{"compound": "SbSeCl", "system": "sheet", "method": "GGA-PBEsol", "EA [eV]": 4.81}
{"compound": "InSeO3F(001) surface", "space_group": "#2", "system": "13.0 Å film", "method": "GGA-PBEsol", "EA [eV]": 3.98}